{"formula": "the gas-phase dissociative ionization e⁻ + BF2(OH2) → BF2 + H2O⁺ + 2 e⁻", "xc": "B2GP-PLYP-D3(BJ)//ωB97X-D3(BJ)", "remark": "not checked against measurements", "thermodynamic energy threshold E_thr at 0 K [eV]": 12.66}
{"formula": "polar Pca2₁ Hf0.5Zr0.5O2 containing Fe on 12.5% of cation sites together with compensating O-site vacancies on 3.12% of O sites", "case": "stress-free, one quasi-random Hf14Zr14Fe4O62 cell, uniform polarization reversal with oxygen crossing the cation planes, through Pbcm", "xc": "r²SCAN+rVV10", "remark": "includes an atom's hop to another site; an electronic state is unsure", "saddle-point volume per cation site [Å^3]": 32.63, "calculated E_gap (at the transition state) [eV]": 1.63}
{"formula": "GaEt3 adsorbed on bare Cu(111)", "case": "coverage 1.14 per nm², intact", "xc": "rev-vdW-DF2", "remark": "the same calculation in r2SCAN+rVV10 missed its lab check", "adsorbate binding energy Eb (more negative = stronger binding) [eV]": -0.94}
{"formula": "water-induced Si–O bond scission in aqueous Si(OSiH3)2F-OSiH3 (a molecular model of SiO2)", "case": "3 further explicit waters, in pure water, associative path", "xc": "r²SCAN-D4/SMD//B3LYP-D4", "remark": "this method missed its lab check", "largest free energy barrier at 25 °C measured from the reactants or any preceding minimum [kJ/mol]": 52.1, "log10 of the per-bond transition state theory rate in s⁻¹ at 25 °C in pure H2O": 3.7}
{"formula": "amorphous Al2O3 with 7.2 OH per nm²", "case": "reaction PH3 → PH2* + H* (with the H going to the surface's O), 1.11 nm² cell", "xc": "rev-vdW-DF2//r²SCAN+rVV10", "remark": "r2SCAN+rVV10 missed its lab check on barriers; one patch of a glass that a learned potential made; other bonds change too; the slab has a lower form", "saddle-point energy relative to the isolated reactants [eV]": 0.88}
{"formula": "the reaction CHOH* → COH* + H* on Si-terminated Mo5Si3(110)", "xc": "optB88-vdW//rev-vdW-DF2", "remark": "the same calculation in rev-vdW-DF2 missed its lab check", "intrinsic activation energy of the surface step, from the adsorbed reactant [eV]": 0.48}
{"formula": "polar orthorhombic (Pca21) HfO2 with Ti on 12.5% of the cation sites", "case": "(111) film at +2% biaxial strain, one quasi-random Hf28Ti4O64 cell, single domain, axis 1 the long one and 3 along the polarization as counted from fluorite", "xc": "PBEsol", "remark": "not checked against measurements", "elastic modulus C44 [GPa]": 77, "elastic modulus C55 [GPa]": 27, "elastic modulus C66 [GPa]": 97}
{"formula": "(111)-oriented CoSi2 with a bare surface ending in the atomic planes Si, Co, Si", "case": "C atom (bonded to 3 H and C) of intact adsorbed EtSH, coverage 0.91 per nm²", "xc": "r²SCAN ΔSCF on r²SCAN+rVV10 geometries", "remark": "not checked against measurements; the hole is probably overscreened in this small cell; a charge-transfer final state, so the main line may lie higher", "core-level C 1s binding-energy shift (relative to C bonded to 3 H and C in gaseous EtSH, after adding the adsorbate-free surface's work function) [eV]": -0.30, "final-state (screening) part of the C 1s shift (relative to C bonded to 3 H and C in gaseous EtSH, after adding the adsorbate-free surface's work function) [eV]": -1.64}
{"formula": "gas-phase reaction BiH2(NEt2) → BiH3 + EtN=CHMe", "xc": "transition-state theory on CCSD(T)//PBE0-D3(BJ)", "remark": "not checked against measurements", "log10 of the high-pressure-limit unimolecular rate constant k∞ in s⁻¹ at 200 °C": -14.4, "log10 of the high-pressure-limit unimolecular rate constant k∞ in s⁻¹ at 300 °C": -9.5, "log10 of the high-pressure-limit unimolecular rate constant k∞ in s⁻¹ at 400 °C": -6.0}
{"formula": "O vacancy with added NH near the interface of amorphous Al2O3 on bixbyite In2O3(001)", "case": "0.0 Å into the bixbyite In2O3 from interface 1", "xc": "HSE06", "remark": "one site in one model", "net spin moment, q = 0 [μ_B]": 0.00}
{"formula": "amorphous Si3N4 with areal densities of 4.3 × 10¹⁴ NH2/cm² and 4.3 × 10¹⁴ NH/cm²", "case": "surface N atom (bonded to 2 Si, and to Hf of the adsorbate; accepting an H bond from N; 1.5 Å below the adsorbate-free surface's top heavy atom) beside reacted HfBr4 (split into Br3Hf (on N) and Br (on Si)), coverage 0.86 per nm²", "xc": "r²SCAN+rVV10", "remark": "one small patch, and a learned potential made the glass; the surface is metastable, as it has a lower form; other products may be lower", "smallest bond length d(N–Si) [Å]": 1.70, "longest N-Si bond distance [Å]": 1.75, "N(surface)-Hf(adsorbate) bond distance [Å]": 2.23, "H···acceptor distance of the hydrogen bond accepted from N [Å]": 2.23}
{"formula": "monoclinic gallium oxide", "case": "fluorine–vacancy complex (F_O–V_Ga), charge -2, on the Ga site with 4 O at 1.84 to 1.87 Å, the Ga site with 4 O at 1.84 to 1.87 Å, the Ga site with 4 O at 1.84 to 1.87 Å and the O site with 3 Ga at 1.84 to 1.94 Å, atom: O with 3 Ga at 1.89 to 1.94 Å, 2.0 Å from the defect", "xc": "r²SCAN ΔSCF", "remark": "such values missed their lab check", "O 1s XPS chemical shift vs. the equivalent site in the defect-free crystal [eV]": -1.83, "ΔEB(O 1s) relative to the perfect-crystal O site average [eV]": -1.73, "O 1s initial-state CLS vs. the equivalent site in defect-free bulk [eV]": -1.91, "final-state term of the O 1s CLS (referenced to the equivalent site in the defect-free bulk) [eV]": 0.08}
{"formula": "clean AlN(10-10) surface", "case": "Mo atom (bonded to 2 O and 2 Cl, and to N of the surface) of intact adsorbed MoO2Cl2, coverage 1.08 per nm²", "xc": "r²SCAN+rVV10", "remark": "partly dissociated, with a bond stretched by over 18%; at best metastable, as a reacted form is lower", "smallest bond length d(Mo–O) [Å]": 1.67, "longest Mo-O bond distance [Å]": 1.78, "smallest bond length d(Mo–Cl) [Å]": 2.27, "longest Mo-Cl bond distance [Å]": 2.80, "distance from adsorbate Mo to the bonded surface N atom [Å]": 1.94, "height z (z = 0 at the top heavy atom of the adsorbate-free surface) [Å]": 2.0}
{"formula": "the aqueous cleavage of the Si-N bond of SiH(OH)2-NHSiH3 (a cluster model of silicon nitride) by water", "case": "3 further explicit waters, in pure water, direct path with no adduct", "xc": "B3LYP-D4/C-PCM", "remark": "this method missed its lab check; ωB97M-V's Si-N barriers are far below those from measured etch rates", "ΔG at 25 °C from the lower to the upper of the two points defining the ωB97M-V barrier [kJ/mol]": 78.4}
{"formula": "tetragonal BaNi2As2", "case": "r2SCAN structure", "xc": "r²SCAN+SOC + Boltzmann transport with a constant mean free path", "remark": "not checked against measurements", "transverse orbital magnetoresistance ratio averaged over three axes for field times mean free path of 100 T nm [%]": 0.95, "transverse orbital magnetoresistance ratio averaged over three axes for field times mean free path of 1000 T nm [%]": 36, "three-axis-averaged longitudinal orbital magnetoresistance at Bλ = 100 T·nm [%]": 0.22, "three-axis-averaged longitudinal orbital magnetoresistance at Bλ = 1000 T·nm [%]": 9.3}
{"formula": "gas-phase ion-pair formation e⁻ + Si(OtBu)2 → Si(OtBu)⁺ + OtBu⁻ + e⁻", "xc": "r²SCAN-D4//ωB97X-D3(BJ)", "remark": "not checked against measurements", "thermodynamic energy threshold E_thr at 0 K [eV]": 8.83}
{"formula": "single H atom inserted into amorphous TiSi", "case": "in one cell, at the most stable site, with nearby atoms Ti 1.86, Ti 1.89, Ti 1.92, Ti 1.93 Å away", "xc": "r2SCAN", "remark": "a learned potential made the glass", "hydrogen vibrational wavenumber in the fixed host (lowest of three modes) [cm-1]": 1109, "rigid-host ν_vib(H) for the middle of the three modes [cm-1]": 1232, "highest of the three normal-mode frequencies of hydrogen in a rigid host [cm-1]": 1343}
{"formula": "Ga,Nb-codoped polar orthorhombic HfO2 (Pca2₁) with 12.5% Ga and 12.5% Nb on the cation sites", "case": "stress-free, one quasi-random Hf24Ga4Nb4O64 cell", "xc": "PBEsol", "mean static dielectric constant at fixed strain": 26.2, "long-axis (a) static dielectric constant, strain-clamped": 21.1, "ε22^S (static)": 29.5, "static k value along the polar c axis at fixed strain": 28.1}
{"formula": "initially clean Al(110) after adsorption of 13.3 H atoms per nm²", "case": "reaction 1/2 H2(g) → H(surface), 0.90 nm² cell", "xc": "r²SCAN+rVV10", "remark": "this method missed its lab check; a rebuilt layer, which a real surface needn't reach", "cumulative average reaction energy up to this coverage, starting from zero [eV]": -0.02, "mean energy change of the reaction on going from 8.9 nm⁻² to this coverage [eV]": -0.01}
{"formula": "a free-standing (112) film of 10 cation layers cut from tetragonal (P42/nmc) Hf0.5Zr0.5O2", "case": "indexed on a 3.6 × 3.6 × 5.2 Å cell, Hf and Zr in alternate planes, bare", "xc": "r²SCAN+rVV10", "remark": "not checked against measurements; it may have no barrier to the lower form; only metastable", "d_1,2 (cation layers numbered from the surface, mean of both surfaces) [Å]": 1.492, "d_2,3 (cation layers numbered from the surface, mean of both surfaces) [Å]": 2.050, "d_3,4 (cation layers numbered from the surface, mean of both surfaces) [Å]": 1.757, "d_4,5 (cation layers numbered from the surface, mean of both surfaces) [Å]": 1.837, "d_5,6 (cation layers numbered from the surface, mean of both surfaces) [Å]": 1.812}
{"formula": "dissociation of adsorbed cyclo[C(CHC)CH(O)CCHCHCH] into cyclo[C(CHC)CCHCHCCH(O)]* and H* on Ru(10-15)", "xc": "harmonic transition-state theory on rev-vdW-DF2", "remark": "this method missed its lab check on barriers", "log10 k_fwd (s⁻¹) at 200 °C": 6.9, "log10 k_fwd (s⁻¹) at 300 °C": 8.0, "log10 k_fwd (s⁻¹) at 400 °C": 8.8, "log10 of the reverse rate constant in s⁻¹ at 300 °C, per site at unit coverages": 7.7}
{"formula": "copper dialuminide (CuAl2)", "sg": "I4/mcm", "case": "magnesium on the copper site (Mg_Cu)", "xc": "RPBE", "remark": "not checked against measurements", "formation energy relative to the most stable Mg site in the extreme Cu-rich limit, where a native defect has zero formation energy [eV]": 1.80, "formation energy relative to the most stable Mg site in the extreme Al-rich limit, where a native defect has zero formation energy [eV]": 0.67, "formation energy relative to the most stable Mg site, at the midpoint of the chemical potential range [eV]": 1.24}
{"formula": "H-capped silicon (100)-(2×1) surface, one H on each atom of the dimers", "case": "Si3H8 adsorbed, 1.18 nm² cell, gas at 10 Pa", "xc": "transition-state theory on rev-vdW-DF2//r²SCAN+rVV10", "remark": "not checked against measurements", "log10 θ_mol,eq (fractional, non-reactive) at 250 °C": -9.2}
{"formula": "free pair of neutral yttrium and mercury atoms", "case": "lowest electronic state found, relative to the separate atoms", "xc": "scalar-relativistic MP2", "remark": "not checked against measurements", "energy relative to the separated atoms at R = 3 Å [eV]": -0.145}
{"formula": "bare W(110) surface", "case": "reaction Al(iBu)3 → Al(iBu)2* + iBu* (Al(iBu)3 = triisobutylaluminium), 1.48 nm² cell", "xc": "RPBE//r²SCAN+rVV10", "remark": "r2SCAN+rVV10 missed its lab check on barriers", "activation energy Ea referenced to the adsorbed state [eV]": -0.05, "saddle-point energy relative to the isolated reactants [eV]": -0.06}
{"formula": "free pair of neutral lithium and chlorine atoms", "case": "lowest electronic state found, the interaction energy over the bare nuclei's repulsion", "xc": "scalar-relativistic r²SCAN", "remark": "not checked against measurements", "screening function at an interatomic distance of 0.25 Å": 0.292, "screening function at an interatomic distance of 0.3 Å": 0.244, "screening function at an interatomic distance of 0.35 Å": 0.203, "screening function at an interatomic distance of 0.4 Å": 0.167, "screening function at an interatomic distance of 0.45 Å": 0.137, "screening function at an interatomic distance of 0.5 Å": 0.114}
{"formula": "gas-phase dissociative ionization e⁻ + 1,4-C6H4(NH2)2 → C6H7N2⁺ (SMILES [NH]c1ccc(N)cc1) + H + 2 e⁻", "case": "parent molecule: 1,4-diaminobenzene", "xc": "CCSD(T)//ωB97X-D3(BJ)", "thermodynamic energy threshold E_thr at 0 K [eV]": 10.23}
{"formula": "aqueous Ge-Si scission with H3PO4 as the etching species (GeH2(SiH3)-SiH3 cluster for SiGe)", "case": "3 further explicit waters, etchant at 1 mol/L, direct path with no adduct", "xc": "ωB97M-V/SMD//B3LYP-D4", "remark": "this method missed its lab check; ωB97M-V's barriers for Ge and SiGe are far above those from measured etch rates", "largest free energy barrier at 25 °C measured from the reactants or any preceding minimum [kJ/mol]": 186.0, "log10 of the Eyring rate constant per bond (s⁻¹) at 25 °C and 1 M etchant": -19.8, "base-10 logarithm of the second-order rate constant per bond in L/(mol·s) from the Eyring equation at 25 °C and infinite dilution": -19.8}
{"formula": "gaseous LaCp", "case": "name: (cyclopentadienyl)lanthanum", "xc": "ωB97X-D3(BJ)", "remark": "a ground state's spin is unsure", "zero-point energy [eV]": 2.265}
{"formula": "zinc blende Si0.5Ge0.5", "case": "antimony on the silicon site (Sb_Si), an ordered alloy, in its lowest form at each charge", "xc": "HSE06", "remark": "not checked against measurements", "principal value of the isotropic elastic dipole tensor, P, for q = +1 and EF = E_VBM (positive = expansive) [eV]": 7.2}
{"formula": "polar o-Hf0.5Zr0.5O2 co-doped with cation-site Ta (3.12%) and anion-site N (1.56%)", "case": "stress-free, one quasi-random Zr16Hf15TaO63N cell, uniform polarization reversal with the polar and spacer layers swapping roles", "xc": "r2SCAN", "remark": "not checked against measurements; another path to the same state is lower", "polarization switching barrier [meV per formula unit]": 66.6}
{"formula": "gas-phase reaction Al(CH3)2Cp → Al(CH3) + cyclo[CH(CH3)CHCHCHCH]", "xc": "rev-vdW-DF2//PBE0-D3(BJ)", "remark": "the same calculation in ωB97M-V missed its lab check on main-group barriers", "ΔH‡(298 K), single step [kJ/mol]": 279.9}